Simulation summary

Q: What does r²SCAN+rVV10 give for polar orthorhombic (Pca21) ZrO₂ with Mg on 9.38% of the cation sites and compensating vacancies on 4.69% of the O sites (stress-free, one quasi-random Zr29Mg3O61 cell, single domain, axis 1 the long one and 3 along the polarization as counted from fluorite) (remark: not checked against measurements; a more distorted form of the stress-free polar phase is lower)?
A: The piezoelectric constant e31 is 0.30 C/m², the piezoelectric constant e32 is -1.02 C/m², the piezoelectric constant e15 is 0.21 C/m² and the piezoelectric constant e24 is 0.94 C/m².

Task: estimate the DFT-r2SCAN result for carbon (C) (space group #227) (in shear on (110) along [001], other stresses relaxed).
Answer: elastic strain energy per atom at a shear strain of 19.2% 346.3 meV atom⁻¹ and elastic strain energy per atom at a shear strain of 20.1% 371.7 meV atom⁻¹

Task: estimate the r²SCAN ΔSCF result for an indium-on-gallium substitution in gallium nitride (GaN) (charge 0, atom: Ga with 4 N at 1.94 to 1.97 Å, 5.2 Å from the defect) (remark: such values missed their lab check, which had only other elements).
Answer: Ga 2p core-electron binding energy shift (ΔCEBE) relative to the pristine lattice 0.04 eV, Ga 2p initial-state CLS vs. defect-free bulk 0.05 eV and ΔE_B(Ga 2p) due to final-state effects (vs. the pristine host) -0.01 eV

Task: estimate the transition-state theory on optB88-vdW//r²SCAN+rVV10 result for (cyclopentadienyl)tris(dimethylamido)hafnium adsorbed on a full inhibitor layer of 1,3-dimethylimidazol-2-ylidene (bound by IMe → C5H7N2* + ½ H2; 3.8 per nm²), less one molecule per cell, on bare (0001) face of ruthenium (1.57 nm² cell, gas at 10 Pa) (remark: not checked against measurements; with estimated vibrations).
Answer: log10 θ_eq of the intact molecule at 250 °C, neglecting reactions -3.5